## Ge dangling-bond site (backing atoms Ge, Ge, O) with incorporated fluorine in the vicinity of the interface of GeO2 with (001)-oriented Ge, in the germanium, 0.8 Å away from interface 1
HSE06 results
remark: one site in one model; the site was built around H, so may be tight; a lower structure may be missing; not checked against measurements
binding energy referenced to interstitial fluorine 7.5 Å inside the germanium (positive when bound, Fermi level at the germanium valence band edge): 2.08 eV
E_bind w.r.t. interstitial F lying 7.5 Å into the Ge (mid-gap Fermi energy in Ge, positive for exothermic binding): 1.87 eV
E_b (relative to F_i at 7.5 Å depth in Ge, E_F = E_C of Ge, positive if bound): 1.21 eV